First-principles data

[LDA on rescaled PBEsol geometries] nickel disilicide (NiSi2), (221) slab, fluorite-type, no reconstruction, stoichiometric stepped surface with (111) terraces ending in a full Si-Ni-Si layer, edge termination ranked most stable by PBEsol at the midpoint of the chemical potential range, minimum coordination number 6 (on Ni) (remark: not checked against measurements): work function Φ = 4.8 eV